Computed values

According to r²SCAN+rVV10, wurtzite GaN co-doped with Mg (12.5% of cation sites) and W (4.17% of cation sites) (stress-free, one quasi-random Ga40Mg6W2N48 cell) has a mean Z*⊥(N), perpendicular to c of -2.61 e and a mean Z*zz of N (z ∥ c) of -2.77 e.